formula	symmetry	case	theory	formation enthalpy [eV/atom]
ordered In0.25Al0.75Sb	No. 121	-	DFT-r2SCAN	-0.26
CaGa	No. 63	-	DFT-r2SCAN	-0.54
Sc4Os2N	Fd-3m	-	DFT-r2SCAN	-0.73
TaAs	P-6m2	-	DFT-r2SCAN	-0.64
Bi3InTe6	No. 160	-	r²SCAN+rVV10	-0.29
Hg2Al2C	No. 166	-	DFT-r2SCAN	0.03
Li3Cu2Al3Se6I2	No. 217	-	r²SCAN+rVV10	-0.98
Zn3SeS2	Cc	-	DFT-HSE06	-0.93
Ti4Ta4C7	No. 160	without spin polarization	DFT-r2SCAN	-0.87
ordered CdTe0.75Se0.25	No. 121	-	DFT-HSE06	-0.63
PtHf7V8W4O48	No. 1	-	DFT-r2SCAN	-2.77
RbAg3Au2	No. 191	-	DFT-r2SCAN	-0.11
Sc3Zr3Ni2	No. 8	-	DFT-r2SCAN	-0.23
La2Rh2Al	No. 15	-	DFT-r2SCAN	-0.84
Th3As5S	No. 12	-	DFT-r2SCAN	-1.44
CaTh(AsO4)2	No. 119	-	DFT-r2SCAN	-2.55
La2PdO4	No. 142	-	DFT-HSE06	-2.71
RbMnZnAs2	No. 66	-	DFT-r2SCAN	-0.53
Yb2C	No. 164	-	DFT-r2SCAN	-0.11
Ba4Sr5Mn8TiO27	No. 160	-	r²SCAN+U	-2.61
PbHg5Cd12Se6S12	No. 8	-	r²SCAN+rVV10	-0.58
CdGa2Se4	No. 146	-	r²SCAN+rVV10	-0.71
MnFeAu2	No. 139	-	DFT-r2SCAN	-0.07
Cs6In5AlF18	No. 164	-	r²SCAN+rVV10	-2.91